Nb₄TiTaSi₄ in P4/m was studied in rev-vdW-DF2, where its density of states within about 0.2 eV of the Fermi energy equals 0.548 states/eV per atom.

Within DFT-LDA, SnGaYLa in Amm2 is found to have a density of states within about 0.2 eV of the Fermi energy of 0.840 states/eV per atom and an average band velocity magnitude at E_F of 2.610 10⁵ m/s.

Within r2SCAN+SOC, LaPtNiZn in R3m is found to have a density of states within about 0.2 eV of the Fermi energy of 0.502 states/eV per atom and an average band velocity magnitude at E_F of 4.155 10⁵ m/s.

Within OFR2, PtIrW₂ in Cmmm is found to have a density of states within about 0.2 eV of the Fermi energy of 0.583 states/eV per atom, an average band velocity magnitude at E_F of 4.833 10⁵ m/s and an energy per atom referenced to the Pmm2 structure of 55.02 meV atom⁻¹.

Within r2SCAN+rVV10, GaZnNi in Amm2 is found to have a density of states within about 0.2 eV of the Fermi energy of 0.377 states/eV per atom.

Within r²SCAN, Ni₂B in I4/mcm (under an applied pressure of 3 GPa) is found to have a density of states within about 0.2 eV of the Fermi energy of 0.573 states/eV per atom.

Within r²SCAN, Zn₃Pt₂Nb in P4/mmm (at the lattice parameters of NbNi₂Zn₃) is found to have a density of states within about 0.2 eV of the Fermi energy of 0.261 states/eV per atom, a direction-averaged Drude plasma frequency of 5.148 eV, an intraband plasma frequency ω_p (E ∥ ab) of 5.307 eV, a c-axis Drude plasma frequency of 4.814 eV, a direction-averaged ρλ of 15.12 10⁻¹⁶ Ω m² and a bulk resistivity × MFP, basal plane of 14.05 10⁻¹⁶ Ω m².

RuTiSi₂ in Pmn2₁ was studied in r²SCAN, where its density of states within about 0.2 eV of the Fermi energy equals 0.566 states/eV per atom.